[hybrid DFT (HSE06)] orthorhombic SnSi7C2Ge6 (space group Imm2, No. 44): density of electronic states g(E) within roughly 0.4 eV on either side of the Fermi level = 0.109 states/eV per atom
[SOGGA11] hexagonal CaAlBiO (space group P6_3mc, No. 186): lowest optical-branch frequency at the BZ center (negative for an imaginary mode) = 37.45 1/cm
[DFT-PBEsol] hexagonal HfZrNbN3 (space group P6_3mc, No. 186): atomic volume = 11.2 Å3/atom
[PBEsol+DMFT] cubic ScRu3C (space group Pm-3m, No. 221): long-time d-shell moment in the paramagnet (maximum over sites) = 0.088 μB, largest unscreened (instantaneous) d-shell local moment = 1.523 μB, quasiparticle mass renormalization = 1.179